1. oxygen vacancy (V_O) in amorphous indium hafnium zinc oxide with In:Hf:Zn = 3:1:2, sample size 23 (sites that can act as electron traps), Fermi level at EC: hybrid DFT (HSE06) (remark: a learned potential made the glass; not checked against measurements) share of sites whose stable charge is +2 74 %, share of sites whose stable charge is 0 26 %